MgZn2SeTe2 (space group P3m1) by PBEsol → elastic stiffness coefficient c13 30.52 GPa, elastic stiffness coefficient c33 90.98 GPa, elastic stiffness coefficient c44 15.74 GPa, ν_VRH 0.323, polycrystalline longitudinal sound velocity 3.874 km s⁻¹, isotropic aggregate VS 1.980 km s⁻¹
trigonal Ta2Li2SeS3 (space group P3m1) by r2SCAN → elastic stiffness coefficient c13 37.70 GPa, elastic stiffness coefficient c33 135.8 GPa, elastic stiffness coefficient c44 48.79 GPa, ν_VRH 0.215, polycrystalline longitudinal sound velocity 4.912 km s⁻¹, isotropic aggregate VS 2.959 km s⁻¹
rhombohedral Zn6CdSe7 (space group R3m) by HSE06 → elastic stiffness coefficient c13 35.81 GPa, elastic stiffness coefficient c33 111.8 GPa, elastic stiffness coefficient c44 22.84 GPa, ν_VRH 0.307, polycrystalline longitudinal sound velocity 4.261 km s⁻¹, isotropic aggregate VS 2.249 km s⁻¹
CBrN (space group R3m) by r²SCAN+D3(BJ) → elastic stiffness coefficient c13 1.17 GPa, elastic stiffness coefficient c33 83.36 GPa, elastic stiffness coefficient c44 2.49 GPa, ν_VRH 0.271